Calculated properties

crystal, space group, case, functional, remark, result
K2S3, Cmc21, "(100) surface, 11.0 Å film", PET-MAD-S 1.6 (machine-learned potential), -, surface energy σ 0.3 J m-2
Ni2GeSi, -, "(100)-oriented film, around 9 angstroms thick, outermost germanium swapped out for vanadium", PBE+rVV10L, -, workfunction 4.2 eV
Ge13Si, "R3m, no. 160", "point defect Ga_Ge (site 12 of 13), 2.56% Ga doping", r2SCAN, -, a-axis length 4.002 Å; cell length c 68.43 Å; average bond length at the dopant site (4 nearest neighbors) 2.431 Å; relative change in volume per atom -0.041 %
Sn3PtSe8 (tin platinum selenide), "P2/m, no. 10", "point defect Nb_Sn (site 3 of 3), 1-in-6 replacement", PET-OMat-S (machine-learned potential), doubtful: it includes the strain energy of another functional's geometry, substitutional energy -0.9 eV